Computed values

r²SCAN+rVV10 gives a surface O atom (bonded to 3 Al, and to Hf of the adsorbate; level with the adsorbate-free surface's top heavy atom; one of 3 alike) beside intact adsorbed HfI4 on clean α-Al₂O₃(0001) surface (coverage 0.73 × 10¹⁴ cm⁻²) (remark: at best metastable, as a reacted form is lower) a shortest bond length O-Al of 1.82 Å, a longest bond length O-Al of 2.11 Å and a bond length O-Hf (to the adsorbate) of 2.08 Å.